{"formula": "Ba2PtZrO6", "sg": "Fm-3m", "case": "self-trapped electron", "xc": "DFT (r2SCAN)", "polaron stabilization energy [eV]": 0.40, "trap level below the conduction band edge [eV]": 1.38, "energy cost of the lattice distortion [eV]": 0.98}
{"formula": "CdGeN2", "sg": "I-42d", "case": "Ge on Cd's site, in equilibrium with the phases into which the crystal would decompose", "xc": "r²SCAN with HSE06 band edges", "remark": "further charges may be stable", "formation energy (charge +2, Fermi level at VBM) [eV]": -2.33, "formation energy (charge +1, Fermi level at VBM) [eV]": -0.38, "formation energy (charge 0, Fermi level at VBM) [eV]": 1.63}